{"compound": "Y4P3Bi", "space_group": "Cmmm", "method": "HSE06", "remark": "doubtful: it includes the strain energy of another functional's geometry", "enthalpy of formation [eV atom⁻¹]": -1.61}
{"compound": "hexagonal Ca1 Ni3 Si2", "space_group": "P6/mmm", "method": "rMS-RPBEl", "enthalpy of formation [eV atom⁻¹]": -0.55}
{"compound": "Ni6FeCo5", "space_group": "Immm", "method": "PBEsol", "enthalpy of formation [eV atom⁻¹]": 0.13}
{"compound": "hexagonal Na1 O2 Ta1", "space_group": "P63/mmc", "method": "MACE-MPA-0 (machine-learned potential)", "enthalpy of formation [eV atom⁻¹]": -2.24}
{"compound": "MgSc2Ru", "space_group": "P4/mmm", "method": "PBEsol", "enthalpy of formation [eV atom⁻¹]": -0.38}
{"compound": "hexagonal Ag1 Cu3", "space_group": "P63/mmc", "method": "PBEsol", "enthalpy of formation [eV atom⁻¹]": 0.08}
{"compound": "rhombohedral Al2 O6 Sr3", "space_group": "R-3c", "method": "MS1", "enthalpy of formation [eV atom⁻¹]": -2.86, "experimental value": "Al2 O6 Sr3 (Pa-3): formation enthalpy = -844.79 kcal/mol (298 K)"}
{"compound": "GePb4C4Sn", "space_group": "I-4", "method": "r2SCAN+D3(BJ)", "enthalpy of formation [eV atom⁻¹]": 1.12}
{"compound": "tetragonal Ba1 Ca1 Fe1 Se6 Sr1", "space_group": "P42/mmc", "method": "SOGGA", "remark": "doubtful: it includes the strain energy of another functional's geometry", "enthalpy of formation [eV atom⁻¹]": -1.00}
{"compound": "Nb2Pt2S7Te", "space_group": "Pm", "method": "rVV10", "enthalpy of formation [eV atom⁻¹]": -0.65}
{"compound": "rhombohedral Ge6 Se3 Sn1 Te4", "space_group": "R3m", "method": "optB88-vdW", "remark": "doubtful: it includes the strain energy of another functional's geometry", "enthalpy of formation [eV atom⁻¹]": -0.19}
{"compound": "rhombohedral ordered In0.25Ga0.25Al0.5P", "space_group": "R3m", "method": "PBEsol", "enthalpy of formation [eV atom⁻¹]": -0.42}
{"compound": "rhombohedral Bi2 S4 Sr1", "space_group": "R3m", "system": "R3m ordering, 10% unlike pairs", "method": "r2SCAN+D3(BJ)", "enthalpy of formation [eV atom⁻¹]": -0.92}
{"compound": "KAlTe2", "space_group": "P42/m", "method": "r2SCAN+D3(BJ)", "remark": "doubtful: it includes the strain energy of another functional's geometry", "enthalpy of formation [eV atom⁻¹]": -0.85}
{"compound": "antifluorite Mg2Si", "method": "r²SCAN", "enthalpy of formation [eV atom⁻¹]": -0.20, "experimental value": "formation enthalpy = -63.59 kJ/mol (cubic)"}
{"compound": "trigonal Hf1 Pt1 Se2 Te2", "space_group": "P-3m1", "method": "RPA@r2SCAN", "enthalpy of formation [eV atom⁻¹]": -0.64}
{"compound": "rhombohedral H1 Rb1 Se1 Zn1", "space_group": "R-3m", "method": "HSE06", "enthalpy of formation [eV atom⁻¹]": -0.70}
{"compound": "monoclinic Hg1 Pb2 Se4 Sn1", "space_group": "P2/m", "method": "r²SCAN", "enthalpy of formation [eV atom⁻¹]": -0.45}
{"compound": "cubic Mn3 Mo1 Te4", "space_group": "P-43m", "method": "PBEsol", "remark": "doubtful", "enthalpy of formation [eV atom⁻¹]": 0.04}
{"compound": "rhombohedral Ba1 C2 O6 Pd1", "space_group": "R-3m", "method": "LAK", "remark": "doubtful: it includes the strain energy of another functional's geometry", "enthalpy of formation [eV atom⁻¹]": -1.72}
{"compound": "cubic Au3 Sb1", "space_group": "Pm-3m", "method": "revTPSS", "enthalpy of formation [eV atom⁻¹]": 0.03}
{"compound": "tetragonal Ag1 Ge2 Ti1", "space_group": "P4/nmm", "method": "HSE06", "enthalpy of formation [eV atom⁻¹]": -0.20}
{"compound": "cubic F1 N1 Zn2", "space_group": "Fd-3m", "method": "r²SCAN", "enthalpy of formation [eV atom⁻¹]": -0.86}
{"compound": "Ti5Al", "space_group": "P-62m", "method": "r²SCAN", "enthalpy of formation [eV atom⁻¹]": -0.17}